Calculated properties

| Formula | Space group | Method | Remark | Magnetic moment per atom [μB per atom] |
|---|---|---|---|---|
| Nb4AlC3 MAX phase | - | r2SCAN | - | 0.0 |
| La6Fe9Al5 | No. 140 | r2SCAN | the magnetic order is undecided | 1.1 |
| ScIn7Ga24O48 | No. 8 | B3LYP | - | 0.0 |
| Cs2AgNdBr6 | No. 225 | HSEsol | 4f moments left out | 0.0 |